DFT results

HSE06 on r2SCAN geometries predicts that an O atom (bonded to 1 In, 1 Ga and 2 Zn; 3.04 Å from the defect) at an O vacancy (charge 0; the missing O was bonded to 1 Ga and 2 Zn; nearest metals Ga at 1.4 Å, Zn at 1.8 Å, Zn at 1.9 Å, Ga at 2.9 Å and Ga at 3.0 Å) in a-InGaZnO$_{4}$ (cooling rate 3 K/ps) (remark: such values missed their lab check; a learned potential made the glass) has a ¹⁷O quadrupole coupling C_Q (eQV_zz/h) of -0.69 MHz.